First-principles data

When a N–N defect pair (NO–NO) in rhombohedral lanthanum aluminum oxide (charge +2, C1 symmetry, local vibrational mode: the only one, mainly a stretch of N-N) is calculated with r2SCAN (remark: its lab check passed, but had no case like this), the Δω$_{harm}$ (¹⁴N → ¹⁵N at both defect N sites) is -47.8 cm⁻¹.

When a Li interstitial defect (Li$_\text{i}$) in FeSi-type ruthenium monosilicide (P2$_1$3, cubic) (with the pure elements as reservoirs) is calculated with r2SCAN with HSE06 band edges (remark: an unsure finite-size correction; a lower state may be missing; not checked against measurements), the E$_{form}$ (E$_F$ at midgap) is 2.58 eV and the most stable charge state with the Fermi level at midgap is 1 e.

We ran rev-vdW-DF2 on an ordered monolayer of the carboxylic acid C7HF5O2 (R-COOH → RCOO* + ½ H2, R = pentafluorophenyl) on bare (111)-oriented aluminum surface (3.63 molecules per nm², 2 per cell) (remark: not checked against measurements) and found that its substrate workfunction (WF) before SAM deposition is 4.24 eV.

When a bilayer of ZrSSe (S-Zr-Se from the bottom) on SnS2 sliding from AbC AcB to AbC BaC stacking (sites lettered from the bottom, anions in capitals, strained to a common lattice) is calculated with LDA (remark: not checked against measurements), the lattice parameter a is 3.638 angstrom, the change in electrostatic potential difference across the slab (vacuum above minus vacuum below) is -77.3 mV, the switchable out-of-plane polarization P_2D (half the absolute change in dipole per area) is 0.342 pC/m, the interlayer sliding energy barrier E$_b$ from AbC BaC stacking order is 29.40 meV per unit cell, the E$_b$ per area for sliding from AbC BaC stacking order is 2.566 meV Å⁻² and the interlayer sliding energy barrier E$_b$ from AbC AcB stacking order is 4.71 meV per unit cell.

We ran HSE06 on a substitutional Se impurity at the O site (SeO) in alpha-aluminium oxide (R$\bar{3}$c, rhombohedral) (charge +1, spin 1/2, about C2 symmetry, nucleus: O with 4 Al at 1.89 to 2.05 Å, 2.72 Å from the atom with the most spin, mean of 2 alike) (remark: this charge is never the stable one) and found that its isotropic ¹⁷O HFCC is -33.6 MHz, its ¹⁷O anisotropic hfi parameter (A∥ − a)/2 is -13.1 MHz, its C$_Q$(¹⁷O) is 2.06 MHz, its η is 0.68, its local spin population from Voronoi analysis is 0.082 electrons and its spin-up minus spin-down s occupation in the atom's PAW sphere is 0.004 electrons.

We ran PBEsol ΔSCF on r2SCAN+rVV10 geometries on a Ga atom (in C4H10GaO3; bonded to 2 C, and to 2 O of the surface) of the adsorbed product of the step O-GaEt2* + O3 → O-GaEt(CH2CH2-OOOH)* (earlier: GaEt3 binds at O-H and loses Et as C2H6) on hydroxylated β-Ga$_2$O$_3$(010) (5.8 terminal OH/nm², 5.8 bridging OH/nm²) (coverage 0.73 per nm²) (remark: its lab check passed, but had no case like this; its calibration, in a metal, may not carry over; the product may have lower forms) and found that its Ga 2p3/2 BE (vs. E$_{vac}$ of the adsorbate-free surface, one-point calibration to experiment) is 1121.85 eV.

When a substitutional Pt impurity at the Mg site (PtMg) in ZnMgSe$_2$ (P$\bar{4}$m2, tetragonal) (an ordered alloy) is calculated with G₀W₀@r2SCAN + r2SCAN+rVV10 relaxation energies (remark: spin-orbit coupling matters here, and is left out; less sure for a partly filled d or f shell; the host's gap may be too narrow; not converged with the cell's size; not checked against measurements), the ε(−/2−) − E$_v$ is 2.99 eV.

When a Ga atom (bonded to 4 O; 2.48 Å from the defect) at interstitial H (charge -1; as a hydroxyl; nearest metals Zn at 2.5 Å, Ga at 2.5 Å, Zn at 2.5 Å, Ga at 2.7 Å and Zn at 3.0 Å) in amorphous In-Ga-Zn oxide (In:Ga:Zn = 1:3:6) is calculated with r2SCAN (remark: not checked against measurements; a learned potential made the glass; metals trap two of the electrons, and in HSE06 such forms are almost never as stable as charge +1; includes a lasting rearrangement of the glass; without the cell's charged background, about 0.2 eV higher per unit of positive charge; with the core hole its sign may differ), the initial-state gallium 1s core-electron binding energy minus its mean value in the film without defects is -0.29 eV and the ΔE$_B$(Ga 1s, initial state) with respect to the same site in the defect-free cell is 0.18 eV.

We ran r2SCAN+rVV10//rev-vdW-DF2 on OH adsorbed on the Mo(110) surface precovered with 2.7 × 10^14 N(CH$_3$)$_2$/cm² (1.12 nm² cell) (remark: the same calculation in rev-vdW-DF2 missed its lab check on clean surfaces) and found that its formation energy (reference species: H$_2$O(g), H$_2$(g)) is -1.47 eV and its change in adsorbate binding energy from the clean surface (positive = weakened, negative = strengthened) is 0.09 eV.

We ran r2SCAN+rVV10 on the band of the antisymmetric deformation of CH3 bonded to Ru (mixed with the antisymmetric deformation of CH3 bonded to In; 2 modes per cell) at the reacting site after the step InMe3 → InMe2* + Me* on Ru(0001) with 0.25 ML of O in hcp hollows, (2×2) (1.0 nm² cell) (remark: not checked against measurements; the product may have lower forms) and found that its surface-normal component of the infrared intensity per cell is 0.0 km/mol.

We ran r2SCAN on Y interstitial in a-Mo$_2$C (relaxed from the largest voids, mean over sites) (remark: this method missed its lab check; a learned potential made the glass; single hops understate the barrier to diffusion) and found that its E$_m$ of the easiest single hop is 4.49 eV and its solution energy at the easiest hop's saddle against bulk Y is 5.33 eV.

We ran transition-state theory with Eckart tunneling on CCSD(T)//ωB97X-D3(BJ) on gas-phase silyl group transfer between IrCl₃ and SiHCl₃ producing Ir(SiCl₃)Cl₂ and HCl (remark: not checked against measurements; overstated, as the saddle lies below the reactants; strong spin-orbit coupling is left out; its basis overbinds saddles with such heavy atoms, so the barrier is probably too low) and found that its base-10 logarithm of the limiting high-pressure rate constant k$_∞$ in cm³ molecule⁻¹ s⁻¹ at 100 °C is -9.7, its base-10 logarithm of the limiting high-pressure rate constant k$_∞$ in cm³ molecule⁻¹ s⁻¹ at 200 °C is -10.1, its base-10 logarithm of the limiting high-pressure rate constant k$_∞$ in cm³ molecule⁻¹ s⁻¹ at 300 °C is -10.9 and its base-10 logarithm of the limiting high-pressure rate constant k$_∞$ in cm³ molecule⁻¹ s⁻¹ at 400 °C is -11.4.